Relaxed structures from a DFT study of interstitial H at the threading edge (a-type) dislocation in GaN (P63mc)

They can include metastable forms and reference structures, such as a clean host or a free molecule. Learned potentials proposed many of the starting structures, and made any amorphous part.

The defect in the dipole's cell (Ga340HN340, charge +1), relaxed in r2SCAN:
681
Lattice="27.1075 0 -0.0001 1.6682 27.6389 -0.0003 0 0 10.3674" pbc="T T T"
Ga 19.426 0.178 0.004
Ga 22.781 0.18 0.006
Ga 26.202 0.347 0.007
Ga 16.03 0.35 0.003
Ga 2.502 0.529 0.003
Ga 12.636 0.549 0.002
Ga 5.898 0.692 0.002
Ga 9.255 0.704 0.001
Ga 17.806 2.948 -0.001
Ga 21.119 2.888 0
Ga 24.44 2.931 0
Ga 0.708 3.079 0
Ga 4.125 3.276 0
Ga 7.586 3.464 0
Ga 22.718 11.142 -0.001
Ga 19.648 11.183 -0.001
Ga 25.782 11.22 -0.001
Ga 21.192 13.913 0
Ga 22.719 16.604 0.003
Ga 1.559 17.139 0
Ga 13.784 17.249 -0.001
Ga 4.586 17.321 -0.001
Ga 18.45 19.805 0.002
Ga 27.028 19.847 0.015
Ga 2.969 20.033 0.003
Ga 15.419 19.986 0.002
Ga 6.079 20.141 0.001
Ga 12.332 20.111 0.001
Ga 9.21 20.166 0
Ga 28.23 22.682 0.005
Ga 4.367 22.83 0.002
Ga 14.065 22.809 -0.001
Ga 7.607 22.904 0
Ga 10.837 22.896 0
Ga 22.747 25.024 0.023
Ga 19.273 25.224 0.009
Ga 26.28 25.266 0.018
Ga 2.566 25.433 0.004
Ga 15.879 25.429 0.003
Ga 5.922 25.58 0.002
Ga 9.235 25.635 0.001
Ga 12.54 25.581 0.001
Ga 25.121 22.595 0.118
N 21.164 8.379 1.947
N 24.298 8.397 1.947
N 18.041 8.451 1.947
N 27.411 8.511 1.945
N 14.954 8.601 1.944
N 3.344 8.727 1.937
N 11.943 8.817 1.931
N 6.175 9.134 1.891
N 9.129 9.2 1.881
N 19.657 11.205 1.94
N 22.717 11.16 1.939
N 25.77 11.241 1.938
N 1.668 11.449 1.936
N 16.63 11.358 1.94
N 13.639 11.563 1.935
N 4.601 11.763 1.922
N 10.704 11.835 1.918
N 7.644 11.92 1.915
N 21.205 13.949 1.932
N 24.229 13.964 1.93
N 18.206 14.11 1.937
N 27.217 14.173 1.933
N 15.224 14.323 1.938
N 3.074 14.449 1.933
N 12.244 14.537 1.932
N 6.111 14.62 1.93
N 9.194 14.647 1.929
N 22.733 16.681 1.921
N 19.763 16.834 1.929
N 25.679 16.876 1.926
N 16.799 17.083 1.941
N 1.536 17.161 1.939
N 4.572 17.337 1.939
N 13.796 17.27 1.94
N 7.654 17.411 1.938
N 10.743 17.386 1.938
N 21.343 19.517 1.911
N 24.149 19.538 1.865
N 18.44 19.826 1.943
N 27.032 19.863 1.946
N 2.972 20.044 1.943
N 15.414 20.001 1.944
N 6.078 20.145 1.945
N 12.331 20.119 1.945
N 9.21 20.17 1.945
N 20.507 22.46 1.942
N 19.432 0.143 1.974
N 22.779 0.141 1.974
N 16.032 0.319 1.968
N 26.19 0.3 1.968
N 2.496 0.492 1.966
N 12.637 0.519 1.966
N 5.895 0.669 1.97
N 9.254 0.683 1.97
N 17.809 2.923 1.964
N 21.119 2.865 1.964
N 24.436 2.902 1.964
N 0.704 3.043 1.964
N 14.446 3.082 1.963
N 4.122 3.24 1.968
N 11.039 3.286 1.967
N 7.583 3.453 1.981
N 19.514 5.626 1.957
N 22.763 5.608 1.957
N 16.252 5.721 1.958
N 26.036 5.671 1.958
N 2.255 5.825 1.962
N 12.936 5.893 1.96
N 5.671 6.094 1.973
N 9.521 6.171 1.97
N 24.953 22.399 1.955
N 17.268 22.659 1.95
N 28.22 22.658 1.956
N 4.366 22.816 1.955
N 14.052 22.804 1.953
N 7.606 22.894 1.954
N 10.832 22.888 1.954
N 22.749 24.967 1.995
N 19.266 25.199 1.975
N 26.248 25.19 1.977
N 2.558 25.397 1.964
N 15.875 25.406 1.964
N 5.917 25.556 1.963
N 9.233 25.616 1.963
N 12.539 25.562 1.963
H 24.182 20.533 2.137
Ga 19.454 2.007 2.594
Ga 22.78 2.002 2.594
Ga 26.153 2.142 2.594
Ga 16.09 2.162 2.594
Ga 2.452 2.329 2.596
Ga 12.699 2.36 2.595
Ga 5.884 2.524 2.599
Ga 9.284 2.542 2.598
Ga 21.133 4.713 2.592
Ga 24.412 4.748 2.592
Ga 17.86 4.771 2.591
Ga 0.627 4.878 2.593
Ga 14.549 4.92 2.59
Ga 4.017 5.072 2.598
Ga 11.162 5.124 2.594
Ga 7.569 5.313 2.635
Ga 22.736 7.448 2.592
Ga 19.579 7.468 2.592
Ga 25.894 7.509 2.592
Ga 1.911 7.646 2.594
Ga 16.443 7.561 2.591
Ga 13.352 7.714 2.591
Ga 4.944 7.858 2.594
Ga 10.356 7.924 2.589
Ga 21.174 10.211 2.592
Ga 24.267 10.228 2.592
Ga 18.097 10.288 2.591
Ga 27.338 10.345 2.591
Ga 15.064 10.443 2.589
Ga 3.242 10.563 2.588
Ga 12.073 10.654 2.584
Ga 6.161 10.929 2.586
Ga 9.157 10.98 2.583
Ga 19.66 13.028 2.59
Ga 22.72 12.977 2.591
Ga 25.781 13.062 2.589
Ga 16.649 13.194 2.589
Ga 1.677 13.282 2.587
Ga 13.665 13.403 2.586
Ga 4.639 13.573 2.588
Ga 10.692 13.641 2.587
Ga 7.66 13.715 2.587
Ga 21.199 15.752 2.588
Ga 24.258 15.761 2.591
Ga 18.204 15.935 2.59
Ga 27.251 15.994 2.584
Ga 15.235 16.163 2.588
Ga 3.107 16.272 2.59
Ga 6.133 16.434 2.59
Ga 12.237 16.36 2.589
Ga 9.194 16.462 2.589
Ga 22.74 18.446 2.597
Ga 19.784 18.635 2.593
Ga 25.703 18.673 2.587
Ga 16.859 18.922 2.593
Ga 1.513 18.993 2.595
Ga 13.835 19.102 2.59
Ga 4.555 19.163 2.592
Ga 7.652 19.236 2.59
Ga 10.757 19.213 2.59
Ga 18.757 21.643 2.597
Ga 26.645 21.674 2.579
Ga 15.605 21.827 2.589
Ga 2.788 21.866 2.588
Ga 12.416 21.949 2.589
Ga 6.01 21.974 2.589
Ga 9.218 22.001 2.589
Ga 24.563 24.179 2.594
Ga 20.917 24.265 2.608
Ga 17.5 24.48 2.594
Ga 28.019 24.482 2.589
Ga 4.279 24.647 2.591
Ga 14.164 24.637 2.591
Ga 7.589 24.73 2.591
Ga 10.871 24.725 2.591
Ga 22.774 26.872 2.598
Ga 19.352 27.043 2.596
Ga 26.188 27.033 2.593
Ga 2.501 27.231 2.594
Ga 15.953 27.242 2.594
Ga 5.898 27.398 2.594
Ga 12.579 27.406 2.593
Ga 9.244 27.463 2.593
Ga 7.671 8.429 2.714
Ga 21.611 21.184 2.742
N 21.134 4.725 4.55
N 17.864 4.784 4.549
N 24.411 4.765 4.55
N 14.558 4.937 4.549
N 19.583 7.466 4.539
N 22.736 7.45 4.539
N 25.888 7.51 4.537
N 1.896 7.641 4.532
N 16.454 7.554 4.536
N 13.377 7.7 4.529
N 4.916 7.836 4.523
N 10.397 7.894 4.516
N 7.68 8.137 4.509
N 21.174 10.204 4.533
N 24.271 10.222 4.533
N 18.093 10.274 4.533
N 27.346 10.332 4.531
N 15.061 10.424 4.531
N 3.254 10.545 4.527
N 12.069 10.634 4.523
N 6.18 10.884 4.505
N 9.147 10.94 4.498
N 19.65 13.011 4.527
N 22.723 12.968 4.527
N 25.797 13.048 4.526
N 16.638 13.174 4.529
N 1.696 13.264 4.527
N 13.652 13.381 4.528
N 4.657 13.55 4.52
N 10.68 13.618 4.518
N 7.663 13.694 4.514
N 21.187 15.728 4.515
N 24.272 15.745 4.518
N 18.198 15.918 4.527
N 27.265 15.981 4.522
N 15.227 16.143 4.532
N 3.119 16.255 4.528
N 12.228 16.342 4.529
N 6.139 16.42 4.526
N 9.191 16.448 4.526
N 22.748 18.399 4.493
N 19.815 18.629 4.519
N 25.663 18.683 4.509
N 16.875 18.905 4.536
N 1.494 18.978 4.535
N 13.84 19.089 4.537
N 4.549 19.153 4.536
N 7.649 19.229 4.536
N 10.756 19.205 4.536
N 26.637 21.66 4.541
N 15.633 21.825 4.549
N 2.775 21.866 4.548
N 6.003 21.978 4.546
N 9.218 22.004 4.545
N 12.425 21.95 4.546
N 19.454 2.026 4.559
N 22.783 2.025 4.559
N 16.092 2.186 4.556
N 26.156 2.175 4.555
N 2.453 2.362 4.559
N 12.7 2.387 4.559
N 5.885 2.547 4.568
N 9.284 2.562 4.568
N 0.622 4.902 4.55
N 4.013 5.101 4.559
N 11.169 5.147 4.558
N 7.577 5.324 4.592
N 21.959 21.231 4.552
N 18.847 21.636 4.558
N 20.938 24.27 4.579
N 24.563 24.264 4.558
N 17.517 24.489 4.561
N 28.014 24.504 4.559
N 14.171 24.65 4.555
N 4.275 24.666 4.554
N 7.589 24.744 4.553
N 10.874 24.738 4.553
N 22.774 26.893 4.572
N 19.357 27.065 4.563
N 26.192 27.078 4.559
N 2.502 27.263 4.558
N 15.957 27.266 4.558
N 5.899 27.423 4.559
N 12.58 27.427 4.559
N 9.245 27.482 4.559
Ga 19.426 0.178 5.188
Ga 22.782 0.179 5.19
Ga 26.201 0.347 5.189
Ga 16.029 0.352 5.188
Ga 2.502 0.529 5.187
Ga 12.635 0.55 5.186
Ga 5.898 0.692 5.186
Ga 9.255 0.705 5.185
Ga 17.806 2.948 5.182
Ga 21.119 2.888 5.184
Ga 24.44 2.931 5.184
Ga 0.708 3.078 5.183
Ga 14.445 3.111 5.182
Ga 4.125 3.276 5.183
Ga 11.039 3.32 5.181
Ga 7.585 3.464 5.184
Ga 19.515 5.635 5.18
Ga 22.763 5.618 5.18
Ga 16.255 5.73 5.176
Ga 26.034 5.685 5.179
Ga 2.251 5.84 5.175
Ga 12.943 5.903 5.17
Ga 5.676 6.118 5.17
Ga 9.515 6.206 5.165
Ga 18.04 8.44 5.181
Ga 21.163 8.372 5.182
Ga 24.297 8.39 5.182
Ga 27.411 8.499 5.182
Ga 14.959 8.584 5.179
Ga 3.342 8.707 5.181
Ga 11.955 8.794 5.176
Ga 6.214 9.077 5.161
Ga 9.107 9.145 5.154
Ga 22.718 11.143 5.183
Ga 19.649 11.184 5.182
Ga 25.782 11.221 5.183
Ga 16.62 11.335 5.18
Ga 1.684 11.425 5.18
Ga 13.631 11.538 5.177
Ga 4.628 11.732 5.174
Ga 10.689 11.806 5.172
Ga 7.65 11.894 5.171
Ga 21.193 13.917 5.184
Ga 24.242 13.932 5.185
Ga 18.189 14.085 5.181
Ga 27.241 14.143 5.181
Ga 15.207 14.297 5.179
Ga 3.101 14.424 5.18
Ga 12.229 14.513 5.179
Ga 6.125 14.602 5.178
Ga 9.191 14.63 5.177
Ga 22.719 16.612 5.182
Ga 19.75 16.813 5.184
Ga 25.705 16.826 5.189
Ga 1.559 17.138 5.185
Ga 16.785 17.057 5.182
Ga 13.784 17.249 5.183
Ga 4.586 17.321 5.184
Ga 7.658 17.4 5.182
Ga 10.737 17.373 5.182
Ga 21.363 19.52 5.183
Ga 18.455 19.804 5.187
Ga 27.025 19.849 5.198
Ga 2.968 20.033 5.19
Ga 15.42 19.985 5.186
Ga 6.078 20.141 5.185
Ga 12.332 20.111 5.184
Ga 9.21 20.166 5.184
Ga 20.609 22.436 5.203
Ga 17.301 22.656 5.186
Ga 28.229 22.681 5.199
Ga 4.366 22.83 5.187
Ga 14.062 22.81 5.185
Ga 7.607 22.904 5.184
Ga 10.835 22.896 5.184
Ga 22.748 25.023 5.205
Ga 19.269 25.228 5.194
Ga 26.277 25.265 5.202
Ga 2.566 25.433 5.19
Ga 15.877 25.431 5.187
Ga 5.921 25.58 5.186
Ga 9.235 25.635 5.185
Ga 12.54 25.581 5.185
Ga 24.119 19.326 5.349
Ga 25.126 22.6 5.316
N 2.497 0.493 7.15
N 17.808 2.923 7.148
N 21.118 2.867 7.147
N 24.437 2.904 7.148
N 0.707 3.046 7.147
N 14.446 3.08 7.147
N 19.513 5.626 7.14
N 22.763 5.608 7.14
N 16.251 5.72 7.141
N 26.036 5.672 7.142
N 2.256 5.826 7.145
N 12.937 5.892 7.144
N 18.039 8.449 7.13
N 21.163 8.378 7.131
N 24.298 8.396 7.13
N 27.412 8.511 7.128
N 14.954 8.601 7.127
N 3.345 8.728 7.121
N 11.943 8.817 7.115
N 6.175 9.134 7.075
N 9.129 9.199 7.065
N 19.655 11.199 7.123
N 22.716 11.157 7.123
N 25.771 11.239 7.122
N 1.668 11.449 7.12
N 16.629 11.356 7.124
N 13.639 11.562 7.119
N 4.601 11.763 7.106
N 10.704 11.835 7.102
N 7.644 11.92 7.098
N 21.198 13.935 7.115
N 24.231 13.956 7.115
N 18.203 14.106 7.121
N 27.218 14.173 7.119
N 15.222 14.323 7.122
N 3.075 14.449 7.117
N 12.244 14.537 7.116
N 6.111 14.62 7.114
N 9.194 14.647 7.113
N 22.716 16.634 7.095
N 19.757 16.827 7.116
N 25.682 16.877 7.116
N 16.796 17.083 7.125
N 1.537 17.161 7.123
N 4.572 17.337 7.122
N 13.795 17.271 7.123
N 7.654 17.411 7.122
N 10.742 17.387 7.122
N 21.328 19.493 7.094
N 18.439 19.822 7.126
N 27.027 19.865 7.123
N 2.967 20.041 7.129
N 15.414 20 7.127
N 6.077 20.145 7.129
N 12.331 20.119 7.129
N 9.209 20.17 7.129
N 24.99 22.479 7.137
N 17.297 22.647 7.142
N 28.215 22.655 7.147
N 4.365 22.815 7.139
N 14.061 22.801 7.139
N 7.606 22.894 7.138
N 10.835 22.888 7.138
N 2.559 25.398 7.149
N 15.881 25.401 7.148
N 5.918 25.556 7.146
N 9.233 25.616 7.147
N 12.541 25.56 7.147
N 19.432 0.145 7.158
N 22.78 0.147 7.158
N 16.035 0.315 7.152
N 26.196 0.31 7.151
N 12.638 0.517 7.15
N 5.895 0.668 7.154
N 9.254 0.683 7.154
N 4.123 3.24 7.151
N 11.039 3.285 7.151
N 7.584 3.452 7.165
N 5.672 6.095 7.156
N 9.521 6.171 7.154
N 24.087 19.576 7.158
N 20.588 22.422 7.159
N 22.758 24.98 7.178
N 19.278 25.187 7.16
N 26.261 25.221 7.161
Ga 19.453 2.008 7.777
Ga 22.779 2.007 7.778
Ga 26.157 2.148 7.778
Ga 16.091 2.159 7.777
Ga 2.453 2.33 7.78
Ga 12.7 2.359 7.779
Ga 5.884 2.524 7.783
Ga 9.285 2.542 7.782
Ga 21.132 4.713 7.775
Ga 24.412 4.749 7.775
Ga 17.859 4.771 7.774
Ga 0.628 4.88 7.776
Ga 14.55 4.919 7.774
Ga 4.017 5.072 7.782
Ga 11.163 5.123 7.778
Ga 7.569 5.313 7.818
Ga 22.736 7.448 7.776
Ga 19.578 7.467 7.775
Ga 25.894 7.509 7.776
Ga 1.912 7.647 7.777
Ga 16.442 7.56 7.775
Ga 13.352 7.714 7.774
Ga 4.944 7.858 7.778
Ga 10.356 7.923 7.773
Ga 21.173 10.21 7.775
Ga 24.268 10.228 7.775
Ga 18.095 10.285 7.775
Ga 27.339 10.344 7.775
Ga 15.063 10.442 7.773
Ga 3.243 10.563 7.771
Ga 12.073 10.653 7.768
Ga 6.162 10.929 7.77
Ga 9.157 10.979 7.766
Ga 19.655 13.021 7.774
Ga 22.72 12.974 7.773
Ga 25.783 13.06 7.773
Ga 16.646 13.193 7.772
Ga 1.677 13.283 7.77
Ga 13.664 13.403 7.769
Ga 4.639 13.574 7.772
Ga 10.692 13.641 7.771
Ga 7.66 13.715 7.771
Ga 21.188 15.735 7.774
Ga 24.26 15.759 7.768
Ga 18.199 15.932 7.773
Ga 27.248 16 7.768
Ga 15.233 16.163 7.772
Ga 3.107 16.273 7.773
Ga 6.133 16.435 7.773
Ga 12.237 16.36 7.773
Ga 9.194 16.462 7.773
Ga 22.743 18.409 7.752
Ga 19.783 18.634 7.777
Ga 25.644 18.718 7.757
Ga 16.86 18.923 7.775
Ga 1.498 18.994 7.775
Ga 13.836 19.103 7.774
Ga 4.552 19.163 7.775
Ga 7.651 19.236 7.774
Ga 10.757 19.213 7.773
Ga 18.812 21.628 7.778
Ga 26.611 21.667 7.756
Ga 15.621 21.825 7.772
Ga 2.782 21.865 7.769
Ga 12.421 21.949 7.772
Ga 6.009 21.974 7.773
Ga 9.219 22.001 7.773
Ga 24.579 24.216 7.779
Ga 20.939 24.25 7.791
Ga 17.51 24.473 7.778
Ga 28.017 24.482 7.77
Ga 4.279 24.647 7.774
Ga 14.167 24.635 7.775
Ga 7.59 24.729 7.775
Ga 10.873 24.724 7.774
Ga 22.774 26.878 7.78
Ga 19.357 27.036 7.779
Ga 26.195 27.05 7.778
Ga 2.502 27.232 7.777
Ga 15.955 27.238 7.778
Ga 5.898 27.398 7.777
Ga 12.58 27.405 7.777
Ga 9.245 27.462 7.777
Ga 7.671 8.429 7.898
Ga 21.82 21.144 7.875
N 19.454 2.026 9.743
N 22.783 2.025 9.743
N 16.093 2.184 9.74
N 26.156 2.175 9.74
N 2.453 2.362 9.742
N 12.701 2.386 9.742
N 21.134 4.725 9.733
N 17.864 4.784 9.733
N 24.411 4.765 9.733
N 0.623 4.902 9.734
N 14.558 4.937 9.733
N 4.013 5.101 9.743
N 11.17 5.147 9.741
N 19.582 7.466 9.723
N 22.736 7.45 9.723
N 25.888 7.51 9.721
N 1.896 7.641 9.716
N 16.453 7.554 9.72
N 13.376 7.7 9.713
N 4.915 7.836 9.706
N 10.397 7.894 9.7
N 7.68 8.137 9.693
N 21.173 10.203 9.717
N 24.272 10.221 9.717
N 18.092 10.273 9.717
N 27.346 10.332 9.715
N 15.06 10.423 9.714
N 3.254 10.546 9.71
N 12.069 10.634 9.707
N 6.18 10.884 9.688
N 9.147 10.94 9.682
N 19.648 13.008 9.712
N 22.723 12.966 9.711
N 25.797 13.047 9.71
N 16.637 13.174 9.713
N 1.695 13.265 9.711
N 13.652 13.381 9.712
N 4.657 13.55 9.704
N 10.68 13.618 9.702
N 7.664 13.694 9.698
N 21.185 15.722 9.704
N 24.27 15.743 9.701
N 18.196 15.917 9.711
N 27.263 15.984 9.708
N 15.226 16.143 9.716
N 3.119 16.255 9.712
N 12.228 16.342 9.712
N 6.139 16.42 9.71
N 9.191 16.448 9.71
N 22.714 18.371 9.671
N 19.805 18.628 9.707
N 25.671 18.683 9.691
N 16.872 18.905 9.72
N 1.494 18.978 9.719
N 13.839 19.089 9.72
N 4.55 19.153 9.719
N 7.649 19.229 9.719
N 10.756 19.205 9.719
N 22.035 21.209 9.742
N 18.867 21.629 9.739
N 26.634 21.656 9.729
N 15.639 21.824 9.732
N 2.776 21.865 9.731
N 6.003 21.978 9.73
N 9.219 22.004 9.729
N 12.427 21.95 9.73
N 17.521 24.488 9.744
N 28.014 24.505 9.742
N 14.173 24.649 9.738
N 4.275 24.666 9.738
N 7.589 24.744 9.736
N 10.874 24.738 9.736
N 19.359 27.061 9.746
N 26.193 27.08 9.746
N 2.502 27.264 9.742
N 15.958 27.264 9.742
N 5.899 27.423 9.742
N 12.581 27.426 9.742
N 9.246 27.482 9.743
N 5.886 2.547 9.751
N 9.284 2.562 9.751
N 7.577 5.323 9.775
N 20.948 24.264 9.761
N 24.568 24.269 9.754
N 22.774 26.894 9.757
Ga 9.515 6.205 10.349
Ga 6.214 9.077 10.345
Ga 9.107 9.145 10.338
Ga 24.087 19.394 10.347
Ga 14.446 3.11 10.365
Ga 11.039 3.319 10.364
Ga 19.514 5.634 10.363
Ga 22.763 5.618 10.364
Ga 16.255 5.73 10.36
Ga 26.034 5.685 10.362
Ga 2.251 5.84 10.359
Ga 12.943 5.903 10.354
Ga 5.676 6.118 10.354
Ga 18.04 8.44 10.365
Ga 21.163 8.372 10.365
Ga 24.297 8.39 10.365
Ga 27.411 8.499 10.366
Ga 14.959 8.584 10.363
Ga 3.342 8.707 10.365
Ga 11.955 8.794 10.36
Ga 16.619 11.335 10.364
Ga 1.684 11.425 10.363
Ga 13.63 11.538 10.361
Ga 4.628 11.733 10.358
Ga 10.689 11.806 10.356
Ga 7.65 11.894 10.355
Ga 24.242 13.931 10.366
Ga 18.188 14.084 10.365
Ga 27.24 14.144 10.363
Ga 15.207 14.297 10.363
Ga 3.1 14.424 10.363
Ga 12.229 14.513 10.363
Ga 6.125 14.601 10.362
Ga 9.191 14.63 10.361
Ga 19.748 16.81 10.365
Ga 25.698 16.832 10.361
Ga 16.784 17.057 10.366
Ga 7.658 17.4 10.365
Ga 10.737 17.373 10.366
Ga 21.352 19.515 10.354
Ga 20.635 22.421 10.354
Ga 17.311 22.654 10.361
